Computed values

Calculations on gaseous NbOF3⁻ (doublet, anion of: trifluorooxoniobium) with ωB97X-D3(BJ) yield a largest F-Nb-O angle of 129 degrees.